First-principles data

| crystal | space group | case | method | remark | result |
|---|---|---|---|---|---|
| amorphous SiO2 with 2.1 OSiMe3 and 2.1 OH per nm² | - | etch step (*O)3Si(OH) + HF(g) → (*O)2SiF(OH) + *OH (HF breaking the Si-O back bond), at the Si that starts bonded to O at 1.60, O at 1.61, O at 1.62 and O at 1.65 Å, whose 1.60 Å bond breaks, 1.45 nm² cell | transition-state theory on rev-vdW-DF2//r2SCAN+rVV10 | r2SCAN+rVV10 missed its lab check on barriers; one patch of a glass that a learned potential made; one site of one small amorphous model | log₁₀[r(1 Torr, 25 °C)/s⁻¹] for reaction from the gas phase (r per free site) -13.9; log₁₀[r(1 Torr, 250 °C)/s⁻¹] for reaction from the gas phase (r per free site) -7.1; log₁₀[r(1 Torr, 600 °C)/s⁻¹] for reaction from the gas phase (r per free site) -3.4; base-10 logarithm of the first-order rate constant in s⁻¹ for reaction of the adsorbed reactant at 25 °C -10.2; base-10 logarithm of the first-order rate constant in s⁻¹ for reaction of the adsorbed reactant at 250 °C -0.6; base-10 logarithm of the first-order rate constant in s⁻¹ for reaction of the adsorbed reactant at 600 °C 4.5 |
| F* on Co(0001) | - | - | RPBE//rev-vdW-DF2 | the same calculation in rev-vdW-DF2 missed its lab check | adsorption energy ΔE_ads (exothermic negative) -3.87 eV; formation energy with HF(g) and H2(g) as reference states -0.19 eV |
| H-passivated Si(001)-2×1 | - | reaction SnCl2(g) + H* → SnHCl2* (insertion in a surface bond) at a surface Si atom, computational cell spanning 2.36 nm^2 | transition-state theory on HSE06-D3(BJ)//r2SCAN+rVV10 | not checked against measurements | log10 of the first-order rate constant in s⁻¹ for barrier crossing from the adsorbed state at 800 °C 5.9; log10 of the first-order rate constant in s⁻¹ for barrier crossing from the adsorbed state at 1000 °C 7.0 |
| amorphous Al2O3 with 7.2 OH per nm² | - | reaction O-H* + MoO2Cl2 → O-MoO2Cl* + HCl at a full inhibitor layer of methanesulfonic acid (bound by MeSO3H + OH* → CH3SO3* + H2O; 3.6 per nm²), less one molecule per cell,, 1.11 nm² cell, gas at 10 Pa | transition-state theory on rev-vdW-DF2//r2SCAN+rVV10 | not checked against measurements; one patch of a glass that a learned potential made; the slab has a lower form; with estimated vibrations | log10(net TOF / s⁻¹) at 250 °C, without competing reactions -2.4; log10(net TOF / s⁻¹) at 400 °C, without competing reactions -2.0; log10(net TOF / s⁻¹) at 550 °C, without competing reactions -1.7 |
| oxygen interstitial near the heterointerface of an amorphous SiO2 film on amorphous InGaZnO4 | - | 2.9 Å into the amorphous InGaZnO4 from interface 2, bonded to 2 O + 1 Zn at charge +2, bonded to 1 In + 1 Si + 2 Zn at charge -2, Fermi level at the VBM of amorphous InGaZnO4, against O2 molecules | HSE06 | one site in one model; its depth differs with its charge; not checked against measurements | formation energy of the defect with charge q = +1 -0.30 eV; formation energy of the defect with charge q = -1 3.11 eV |
| gas-phase reaction TaCl3(OH)2 → TaCl2(OH)2 + Cl | - | - | PBE0-D3(BJ) | - | bond-breaking enthalpy at 298 K 391.1 kJ mol⁻¹; reaction entropy at a temperature of 298 K and a pressure of 1 bar 144 J/(mol K) |
| Ag | Fm-3m, No. 225 | isolated 0.73 nm thick (110) slab, 5 monolayers | r2SCAN | - | relaxed interlayer spacing d_1,2 (layers numbered from the top) 1.332 Å; relaxed interlayer spacing d_2,3 (layers numbered from the top) 1.489 Å; relaxed interlayer spacing d_3,4 (layers numbered from the top) 1.489 Å |
| zinc-blende BP | - | substitutional Cu on the B site | HSE06 | less sure for a partly filled d or f shell; this method missed its lab check | (+/0) level relative to the valence band maximum 0.28 eV; (+/0) level's depth below the conduction band minimum 1.68 eV; (0/-) level relative to the valence band maximum 0.75 eV; (0/-) level's depth below the conduction band minimum 1.21 eV; (-/2-) level relative to the valence band maximum 1.53 eV; (-/2-) level's depth below the conduction band minimum 0.43 eV |
| Ge–Ge scission by F⁻ in aqueous media (germanium modeled as the Ge(OH)3–GeH3 cluster) | - | associative attack at 1 molar etchant, with 3 more water molecules included explicitly | r2SCAN-D4/SMD//B3LYP-D4 | this method missed its lab check; ωB97M-V's barriers for Ge and SiGe are far above those from measured etch rates | largest free energy barrier at 25 °C measured from the reactants or any preceding minimum 116.5 kJ mol⁻¹; common logarithm of the transition-state theory (TST) rate per bond per second in 1 molar etchant at 25 °C -7.6 |
| amorphous InGaZnO4 (a-InGaZnO4) | - | O atom (neighbours Ga at 1.87 Å (which has 4 O), Zn at 1.88 Å (4 O), Zn at 1.92 Å (3 O); 2.94 Å from the defect) at an O vacancy (charge +1; the missing O was bonded to 3 In and 1 Zn; nearest metals In at 1.8 Å, Zn at 1.9 Å, In at 2.5 Å, In at 2.6 Å and Ga at 3.5 Å) | HSE06 on r2SCAN geometries | a learned potential made the glass; this form is never the stable one in HSE06 | spin-up minus spin-down s-electron count in the atomic PAW sphere 0.006 electrons; p-orbital spin population in the atom's PAW sphere 0.047 electrons |
| gas-phase reaction Mo(OEt)5 → Mo(OH)(OEt)4 + C2H4 | - | - | transition-state theory on ωB97M-V//PBE0-D3(BJ) | not checked against measurements | log10 k∞ (s⁻¹) at 200 °C -12.7; log10 k∞ (s⁻¹) at 300 °C -8.1; log10 k∞ (s⁻¹) at 400 °C -4.9 |
| β-Ga2O3 | C2/m | Er on Ga's site, octahedral Ga site, neutral, 1e20 defects/cm³ | HSE06 (partly with r2SCAN force constants) + T-matrix and Boltzmann transport | the same calculation in r2SCAN missed its lab check | ⟨τph-def⁻¹⟩ at 1.5 THz (IFC perturbation only) 1.1 ns⁻¹; ⟨τph-def⁻¹⟩ at 2 THz (IFC perturbation only) 5.1 ns⁻¹; ⟨τph-def⁻¹⟩ at 3 THz (IFC perturbation only) 62 ns⁻¹; ⟨τph-def⁻¹⟩ at 4 THz (IFC perturbation only) 58 ns⁻¹; ⟨τph-def⁻¹⟩ at 6 THz (IFC perturbation only) 37 ns⁻¹ |
| gas-phase reaction CoCl2(NMe3) → CoCl2 + NMe3 | - | - | PBE0-D3(BJ) | - | Co-N bond length to the leaving ligand in the reactant 2.076 Å; total Mayer-Wiberg bond order to the leaving ligand 0.29; relaxed bond force constant k_relaxed for the bond that dissociates 115 N/m; q_Bader(LG), reactant (LG = leaving group) 0.15 e; vertical bond dissociation energy, electronic energy only 158 kJ mol⁻¹ |
| amorphous Si3N4 surface with 4.3 NH2 nm⁻² and 4.3 NH nm⁻² | - | pinacolborane adsorbed, 1.16 nm² periodic slab, gas held at 10 Pa | transition-state theory on optB88-vdW//r2SCAN+rVV10 | not checked against measurements; one patch of a glass that a learned potential made; the slab has a lower form | log10 of the equilibrium fractional coverage by the intact molecule at 250 °C, ignoring reactions -5.4 |
| monoclinic HfO2 | P2_1/c, No. 14 | O vacancy, four-coordinate oxygen site, q = +2, without phonon-carrier scattering, orientational average | PBEsol (partly with r2SCAN force constants) + T-matrix and Boltzmann transport | the same calculation in r2SCAN missed its lab check on dopants that give free carriers; the defect's scattering is probably a little low; the host's anharmonic force constants fit less well than usual; a lower structure may have been missed; this charge state may not be the stable one | lattice thermal conductivity (LTC) with 1 × 10^17 defects/cm^3 at T = 300 K 13.1 W/mK; κL at 300 K with 1 × 10¹⁸ defects/cm³ 13.1 W/mK; kL (300 K, defect conc. 1e19 cm⁻³) 12.7 W/mK; lattice thermal conductivity (LTC) with 1 × 10^20 defects/cm^3 at T = 300 K 10.3 W/mK; κL at 300 K with 1 × 10²¹ defects/cm³ 5.44 W/mK |
| Pt(CH3)(CO)2* → Pt(CO)2* + CH3* on Si-terminated PtSi(011) (lattice parameters b < a < c) | - | - | harmonic transition-state theory on optB88-vdW//rev-vdW-DF2 | the same calculation in rev-vdW-DF2 missed its lab check on barriers | log10(k1/s⁻¹), forward step, T = 200 °C 11.3; log10(k1/s⁻¹), forward step, T = 300 °C 11.6; log10(k1/s⁻¹), forward step, T = 400 °C 11.8; log10(k_rev/s⁻¹) at 300 °C, per site at unit coverages -2.7 |
| gas-phase reaction Mn(MeCp)(CO)3 → Mn(MeCp)(CO)2 + CO | - | - | a collision-limit estimate on CCSD(T)//PBE0-D3(BJ) | not checked against measurements; a ground state's spin is unsure | upper-bound log10 k(p→∞) at 200 °C, with k in s⁻¹ -6.1; upper-bound log10 k(p→∞) at 300 °C, with k in s⁻¹ -1.7; upper-bound log10 k(p→∞) at 400 °C, with k in s⁻¹ 1.3 |
| In3Au3Sr | Pmmn, No. 59 | crystal structure from r²SCAN, cell edges a, b, c in order of increasing length | r2SCAN+SOC + Boltzmann transport with a constant mean free path | the same calculation in r2SCAN missed its lab check; a component's sign depends on the scattering that is assumed | low-field ordinary Hall constant at 295 K for a field applied along the a direction (positive if hole-like) 1.24 ×10⁻¹⁰ m³/C; low-field ordinary Hall constant at 295 K for a field applied along the b direction (positive if hole-like) 1.97 ×10⁻¹⁰ m³/C; ordinary weak-field Hall coefficient at 295 K with the field along the c axis (negative for electron-like carriers) 1.69 ×10⁻¹⁰ m³/C; 295 K ordinary Hall coeff. (low field, avg. over directions, − for electrons, + for holes) 1.63 ×10⁻¹⁰ m³/C |
| Mg/Hf co-substituted wurtzite Al0.67Sc0.33N with cation-site fractions of 4.17% Mg and 4.17% Hf | - | cell and ions relaxed to zero stress, single Al28Sc16Hf2Mg2N48 SQS cell | HSE06 | not checked against measurements | lattice parameter a 3.300 Å; unit-cell edge c 4.995 Å |
| gas-phase reaction NH3 + Si(OCH3)(OSiH3)3 → CH3OH + Si(NH2)(OSiH3)3 | - | second reactant: a molecular model of a methoxy group; surface modeled: silica | transition-state theory with Eckart tunneling on ωB97M-V//ωB97X-D3(BJ) | not checked against measurements | common logarithm of the high-pressure limiting rate coefficient in cm³ molecule⁻¹ s⁻¹ at 100 °C -33.5; common logarithm of the high-pressure limiting rate coefficient in cm³ molecule⁻¹ s⁻¹ at 200 °C -29.6; common logarithm of the high-pressure limiting rate coefficient in cm³ molecule⁻¹ s⁻¹ at 300 °C -27.0; common logarithm of the high-pressure limiting rate coefficient in cm³ molecule⁻¹ s⁻¹ at 400 °C -25.1 |
| dissociation of adsorbed AlH(N(CH3)3) into adsorbed AlH and adsorbed N(CH3)3 on Al/Ir-terminated IrAl(110) | - | - | harmonic transition-state theory on rev-vdW-DF2 | this method missed its lab check on barriers; a bond is so stretched that an adsorbate may be little more than its pieces; the saddle has no imaginary mode on a rigid slab | log10(k1/s⁻¹), forward step, T = 200 °C 3.6; log10(k1/s⁻¹), forward step, T = 300 °C 5.1; log10(k1/s⁻¹), forward step, T = 400 °C 6.2 |
| neutral Cr atom interacting with a neutral Sb atom in vacuum | - | vs. Ecm, classical scattering on the repulsive part of V(r), lowest state found | scalar-relativistic ωB97M-V | not checked against measurements | σm at 100 eV 4.62 Å²; σm at 300 eV 2.83 Å²; σm at 1000 eV 1.46 Å²; σm at 3000 eV 0.766 Å² |
| tetragonal GeO2 | - | substitutional Co on the Ge site, most stable geometry for each charge state | HSE06 | not checked against measurements | relaxation volume in charge state -1 with the Fermi level at the valence band maximum -0.2 Å^3; charge-state -1 relaxation volume, Fermi level pinned to the conduction band edge -8.7 Å^3; gradient of formation energy against tensile biaxial strain, (001) plane, charge -1, p-type limit (EF at VBM) 8 meV/%; dE^f/dε under [100] uniaxial tension, charge state -1, EF = EV 2 meV/% |
| clean (110) surface of tungsten | - | reaction [C5H4N]* + HfCl4 → Cl* + [C5H4N]HfCl3* at a full inhibitor layer of pyridine (bound by pyridine → C5H4N* + ½ H2; 4.7 per nm²), 1.48 nm² periodic slab, gas held at 10 Pa | transition-state theory on optB88-vdW//r2SCAN+rVV10 | not checked against measurements; a higher saddle may lie on the way; with estimated vibrations | log10 k_fwd (k_fwd in s⁻¹, adsorbed reactant) at 250 °C -2.1 |